Simulation summary

Calculations on InNiF6 [R-3] (+1.5% uniaxial strain along [0001]) with PBEsol+DMFT yield a largest lasting moment of a d shell in the paramagnet of 2.813 μB and a largest instantaneous moment of a d shell of 2.842 μB.

With PBEsol+DMFT, we obtain for TiOsAl₂ [F-43m] a largest lasting moment of a d shell in the paramagnet of 0.000 μB and a largest instantaneous moment of a d shell of 1.600 μB.